GGA-PBEsol gives hexagonal PdTiGe [P-62m] (-3% biaxial strain in the (0001) plane, other dimensions held) an average nearest-neighbor distance of 2.490 Å, a shortest Ti–X distance (X in the first shell) of 2.643 Å and a maximum distance from Ti to its first-shell neighbors of 2.954 Å. GGA-PBEsol predicts that an isolated sheet of ordered VS0.5Se1.5 (on the lattice of W2SSe3) has an average nearest-neighbor distance of 2.400 Å, a z_max − z_min of the atomic positions of 3.245 Å and a ⟨d⟩ from the V site to its 6 NNs of 2.438 Å. GGA-PBE predicts that VNbC2 [P4/mmm] (on the lattice of TaNbC2) has an average nearest-neighbor distance of 2.238 Å and a ⟨d⟩ from the V site to its 6 NNs of 2.240 Å. PBE+D3(BJ) gives SbB3N4 [Imm2] (on the lattice of AlB3N4) an average nearest-neighbor distance of 1.487 Å and a ⟨d⟩ from the Sb site to its 3 NNs of 1.819 Å.